Computed values

Within optB88-vdW//rev-vdW-DF2, N2H4/Ni(111) (remark: the same calculation in rev-vdW-DF2 missed its lab check on binding energies) is found to have a harmonic free energy of adsorption at 10 Pa (200 °C) of 0.01 eV, a harmonic free energy of adsorption at 10 Pa (300 °C) of 0.27 eV and a harmonic free energy of adsorption at 10 Pa (400 °C) of 0.52 eV.
single niobium adatom on suspended monolayer MoS2 (1H polytype) without defects was studied in rev-vdW-DF2 on r2SCAN+rVV10 geometries (remark: the same calculation in r2SCAN+rVV10 missed its lab check), where its energy relative to the free atom (at the transition state for passing through) equals -1.03 eV.
An interstitial oxygen atom complexed with the carbon self-interstitial in 4H-SiC in P6_3mc (4H polytype, charge -1, spin 1/2, about Cs symmetry, nucleus: C with 1 C at 1.41 Å, 1 O at 1.42 Å and 2 Si at 1.83 to 1.84 Å, part of the defect, 1.41 Å from the atom with the most spin) was studied in PBEsol on HSE06 geometries, where its isotropic ¹³C hyperfine coupling a equals -7.97 MHz, its axial ¹³C hyperfine coupling b (A∥ = a + 2b) equals 9.49 MHz and its net spin on the atom (in its Voronoi cell) equals 0.078 electrons.
a freestanding (101)-oriented tetragonal Hf0.5Zr0.5O2 (P42/nmc) thin film with a thickness of 5 cation layers (Miller indices referred to a 3.6 × 3.6 × 5.2 Å cell, alternating Hf and Zr planes, 6 H2O adsorbed per 45 Å² cell on each surface) was studied in LDA on r2SCAN+rVV10 geometries (remark: the same calculation in r2SCAN+rVV10 missed its lab check), where its surface energy (mean of both faces, relative to the crystal and free H2O at 0 K) equals -1.5 J/m² and its energy change from the bare film (per H2O taken up, negative if favorable) equals -1.362 eV.
An inhibitor layer of acetylacetone (enol) (bound by Hacac + OH* → C5H7O2* + H2O) on a-HfO2 with a surface OH coverage of 6.7 per nm² (1.19 nm² supercell) was studied in ωB97M-V//r2SCAN+rVV10 (remark: r2SCAN+rVV10 missed its lab check on layers' densities and losses; one patch of a glass that a learned potential made), where its saturation coverage (until sites run out or further molecules gain over 1.1 eV less than the first) equals 3.3 molecules per nm².
Within B2GP-PLYP-D3(BJ)//ωB97X-D3(BJ), the ionizing electron–RuH(PF3)4 collision producing RuH(PF3)3 + PF3⁺ + 2e in the gas phase (remark: not checked against measurements) is found to have a thermochemical threshold energy at 0 K of 13.27 eV.
Within r2SCAN, Y-doped, O-deficient tetragonal ZrO2 (P42/nmc) with Y on 12.5% of cation sites and compensating vacancies on 3.12% of O sites (stress-free, Zr28Y4O62 SQS supercell, one configuration) is found to have a shortest edge of the pseudocubic cell of 5.139 Å, a middle edge of the pseudocubic cell of 5.139 Å and a longest edge of the pseudocubic cell of 5.173 Å.
Within HSE06, tantalum and nitrogen co-doped monoclinic HfO2 (P21/c) with cation-site and anion-site dopant fractions of 3.12% and 1.56% respectively (stress-free, Hf31TaO63N SQS supercell, one configuration) (remark: not checked against measurements) is found to have a shortest edge of the pseudocubic cell of 5.122 Å, a middle edge of the pseudocubic cell of 5.168 Å and a longest edge of the pseudocubic cell of 5.302 Å.
Within r2SCAN+rVV10, EtOH adsorbed on hydroxylated rutile SnO2(110), with 4.7 terminal OH and 4.7 bridging OH per nm² (molecular adsorbate, areal density 0.78 nm⁻²) (remark: not checked against measurements; depends on the slab's thickness) is found to have an adsorption energy (negative if bound) of -0.75 eV.
An O atom (neighbours Zn at 1.95 Å (which has 4 O), In at 2.03 Å (6 O), In at 2.06 Å (5 O); 2.58 Å from the defect) at interstitial H (charge -1; as H on metal; nearest metals Ga at 1.6 Å, In at 2.1 Å, Ga at 2.9 Å, Ga at 3.3 Å and Ga at 3.7 Å) in a-In–Ga–Zn–O with cation ratio In:Ga:Zn = 2:1:1 was studied in r2SCAN (remark: such values missed their lab check; a learned potential made the glass; usually not the lowest form at this charge; includes a lasting rearrangement of the glass), where its quadrupole coupling C_Q of ¹⁷O equals 5.25 MHz and its field-gradient asymmetry η equals 0.47.
gaseous SnHCl2 (name: dichlorohydridotin) was studied in binary-encounter-Bethe (BEB) theory on Hartree-Fock orbitals with an ωB97M-V threshold (remark: not checked against measurements), where its electron energy at the peak of the ionization cross section equals 64 eV.
the gas-phase dissociative ionization e⁻ + C2HCl3 → CHClCCl + Cl⁺ + 2 e⁻ (parent molecule: trichloroethylene) was studied in CCSD(T)//ωB97X-D3(BJ), where its thermochemical threshold energy at 0 K equals 16.68 eV.
Within HSE06-D3(BJ)//r2SCAN+rVV10, the reaction O-GaEt2* + H2O → O-GaEt(OH)* + C2H6 (co-reactant's ligand exchange; following O-H* + GaEt3 → O-GaEt2* + C2H6; the grafted Ga is bonded to one O and one OH of the surface) on hydroxylated wurtzite ZnO(0001) with 5.6 bridging OH/nm² (1.08 nm² surface cell) (remark: not checked against measurements; the polar slab has an unscreened field) is found to have an adsorption energy before reaction (negative if bound) of -1.42 eV, a reaction energy (from the separated reactants to the separated products) of -0.96 eV, a reaction energy (from the separated reactants to the separated products, at the best site found) of -1.13 eV, a reaction energy (from the separated reactants to the adsorbed products, before desorption) of -1.29 eV and a desorption energy of the gaseous product of 0.32 eV.
Within r2SCAN+rVV10 on rescaled r2SCAN geometries, H migration by the interstitial mechanism in VN in P-6m2 (remark: not checked against measurements) is found to have a migration barrier for diffusion in three dimensions (without zero-point energy) of 1.85 eV and a migration barrier for diffusion in three dimensions (with zero-point energy from r2SCAN) of 1.87 eV.
A C atom (in CH3O2S; bonded to 3 H and S) of reacted MeSO3H (split into CH3O2S (on W) and OH (on W)) on bare W(110) surface (at a coverage of 0.88/nm²) was studied in PBEsol ΔSCF on r2SCAN+rVV10 geometries (remark: its lab check passed, but had no case like this; other products may be lower), where its core-level C 1s binding energy (from the Fermi level, calibrated to one measured line) equals 285.16 eV.
the perovskite phase of LaLuO3 (Pnma, stress-free, axes apc ≤ bpc ≤ cpc) was studied in r2SCAN+rVV10 (remark: not checked against measurements; from finite fields, so perhaps 2-3% low), where its optical permittivity along a equals 4.11, its optical permittivity along b equals 4.32 and its optical permittivity along c equals 4.32.
the complexation reaction [SiF4(H2O)2] + F⁻ ⇌ [SiF5(H2O)]⁻ + H2O in aqueous solution was studied in ωB97M-V/SMD//B3LYP-D4 with 12 explicit outer waters plus a DLPNO-CCSD(T) correction found without them (remark: the same calculation in ωB97M-V/SMD missed its lab check; the method's mean absolute error on like measurements is 2.3 log units), where its log10 of the binding constant at 25 °C equals 7.3.
A Zn atom (bonded to 5 O; 2.83 Å from the defect) at interstitial H (charge -1; as H on metal; nearest metals In at 1.7 Å, Zn at 2.8 Å, In at 3.1 Å, Ga at 3.2 Å and Ga at 3.2 Å) in a-In–Ga–Zn–O with cation ratio In:Ga:Zn = 3:2:1 was studied in HSE06 on r2SCAN geometries (remark: such values missed their lab check; a learned potential made the glass; usually not the lowest form at this charge), where its quadrupole coupling C_Q of ⁶⁷Zn equals 18.8 MHz.
the reaction Ru(CO)4(g) + 6 Al(CH3)3(g) → RuAl6(s) + 4 CO(g) + 18 CH3(g) was studied in ωB97M-V with measured sublimation enthalpies and rev-vdW-DF2's formation energy of the solid (remark: this method missed its lab check), where its reaction enthalpy at 298 K equals 29.79 eV.
gaseous MoF4Cl (name: chlorotetrafluoromolybdenum) was studied in ωB97M-V//ωB97X-D3(BJ), where its change in the cation's energy on relaxing from the neutral's geometry equals -0.40 eV and its change in the anion's energy on relaxing from the neutral's geometry equals -0.94 eV.
the gas-phase reaction MgCl(OMe) → MgCl + OMe was studied in ωB97M-V//PBE0-D3(BJ) (remark: not checked against measurements), where its bond dissociation enthalpy at 298 K equals 390.3 kJ/mol, its Gibbs energy of reaction at 298 K and 1 bar equals 345 kJ/mol, its Gibbs energy of reaction at 500 K and 1 bar equals 313 kJ/mol and its Gibbs energy of reaction at 700 K and 1 bar equals 281 kJ/mol.
Within ωB97M-V/SMD//B3LYP-D4, the third transition state in the aqueous cleavage of the Si-O bond of Si(CH3)(OH)2-OH (a cluster model of a low-k organosilicate) by HF2⁻ (3 further explicit waters, etchant at 1 mol/L, associative path; at this point: Si-O breaks) is found to have a Si-O Wiberg bond order (bond to the leaving group) of 0.22, an intrinsic atomic orbital charge on the central Si of 1.84 e and an intrinsic atomic orbital charge on the leaving O of -0.76 e.
An O atom (bonded to 1 In, 1 Ga and 1 Zn at 1.91 to 2.08 Å) in a-In–Ga–Zn–O with cation ratio In:Ga:Zn = 5:1:6 (quenched sample no. 2, free of defects) was studied in LAK on r2SCAN geometries (remark: such values missed their lab check; a learned potential made the glass), where its quadrupole coupling C_Q of ¹⁷O equals -3.25 MHz.
Within r2SCAN+rVV10, a single N adatom on Ru(0001) (remark: this method missed its lab check on barriers; the program warned about an electronic state) is found to have a hopping diffusion barrier in the easiest direction of 0.949 eV.